{"compound": "TaRhAl", "space_group": "Imma", "method": "DFT-PBEsol", "lowest optical phonon at the zone centre (negative if imaginary) [cm⁻¹]": 54.58}
{"compound": "InS3Si", "space_group": "P-31m", "system": "biaxial ε∥ = -0.5%, (0001) plane", "method": "DFT (LDA)", "energy relative to the unstrained cell [meV/atom]": 0.520, "mean in-plane stress, positive in tension [GPa]": -0.809}
{"compound": "AlAsSeZn", "space_group": "R3m", "system": "biaxial ε∥ = -1.5%, (0001) plane", "method": "BEEF-vdW", "energy relative to the unstrained cell [meV/atom]": 4.667, "mean in-plane stress, positive in tension [GPa]": -2.074}
{"compound": "BiZr2", "space_group": "I4/mmm", "system": "same cell size and shape as Ti2Bi", "method": "rMS-RPBEl", "density of states within about 0.2 eV of the Fermi level [states/eV per atom]": 0.747}
{"compound": "Al2Se4Te", "space_group": "I4/m", "system": "1.5 GPa", "method": "DFT-r2SCAN", "lowest optical phonon at the zone centre (negative if imaginary) [cm⁻¹]": 97.23, "mean lattice thermal conductivity at 300 K [W/(m K)]": 5.432, "lattice thermal conductivity across the c axis at 300 K [W/(m K)]": 4.658, "lattice thermal conductivity along the c axis at 300 K [W/(m K)]": 6.981, "mean lattice thermal conductivity at 300 K with a single isotope of each element [W/(m K)]": 5.598}
{"compound": "Br5GaK4", "space_group": "I4", "system": "biaxial ε∥ = +1%, (001) plane", "method": "MN12-SX", "calculated band gap [eV]": 4.19}
{"compound": "Al6PAs5", "space_group": "P3m1", "method": "HSE03", "calculated band gap [eV]": 2.16}
{"compound": "S7Sc2Si2", "space_group": "C2/m", "method": "DFT-HSE06", "calculated band gap [eV]": 2.25}